Calculations on MgZnO2:Zr (space group Pmc2₁) with Zr substituting 12.5% of Mg, [Zr_Mg] = 2.6×10²¹ cm⁻³ (ordered alloy, periodic array of neutral dopants, at the undoped r2SCAN lattice, site symmetry m) with r2SCAN meta-GGA (remark: not checked against measurements; the host is distorted throughout the cell; another form is close in energy, and other methods may prefer it) yield a lattice strain along a if the cell were freed of 0.012 %, a lattice strain along b if the cell were freed of 1.893 %, a c-axis strain ε_c for an unconstrained cell of 1.260 %, a fractional lattice constant change divided by dopant number density of 3.99 Å3 and a calculated band gap change due to dopant-induced lattice strain alone of -0.127 eV.